first transition state in the aqueous oxidation of the Ge-Ge bond of Ge(OH)F2-GeH3 (a cluster model of germanium) by H2O2, 3 further explicit waters, etchant at 1 mol/L, multistep oxidation; at this point: Ge-O forms, Ge-Ge breaks and 2 H transfers | ωB97M-V/SMD//B3LYP-D4 | WBI of the Ge–Ge bond to the leaving group: 0.41 | central Ge atomic charge (IAO): 1.09 e | leaving Ge atom charge (IAO): 0.63 e
first transition state in the aqueous oxidation of the Ge-Ge bond of Ge(OH)2F-GeH3 (a cluster model of germanium) by peracetic acid, 3 further explicit waters, etchant at 1 mol/L, multistep oxidation; at this point: Ge-O forms and 2 H transfers | ωB97M-V/SMD//B3LYP-D4 | WBI of the Ge–Ge bond to the leaving group: 0.90 | central Ge atomic charge (IAO): 1.36 e | leaving Ge atom charge (IAO): 0.28 e | Wiberg bond order (WBO) of the forming germanium–oxygen bond: 0.26
transition state in the aqueous cleavage of the Ge-Ge bond of GeH2(GeH3)-GeH3 (a cluster model of germanium) by HF, no further explicit waters, etchant at 1 mol/L, direct path with no adduct; at this point: Ge-F forms, Ge-Ge breaks and H transfer | ωB97M-V/SMD//B3LYP-D4 | WBI of the Ge–Ge bond to the leaving group: 0.35 | central Ge atomic charge (IAO): 0.44 e | leaving Ge atom charge (IAO): 0.52 e | Wiberg bond order (WBO) of the forming germanium–fluorine bond: 0.06
the fourth transition state in the aqueous cleavage of the Ge-Ge bond of Ge(OH)3-GeH3 (a cluster model of germanium) by water (helped by H3PO4), 3 further explicit waters, etchant at 1 mol/L, associative path; at this point: Ge-Ge breaks and H transfer | ωB97M-V/SMD//B3LYP-D4 | WBI of the Ge–Ge bond to the leaving group: 0.09 | central Ge atomic charge (IAO): 1.76 e | leaving Ge atom charge (IAO): -0.39 e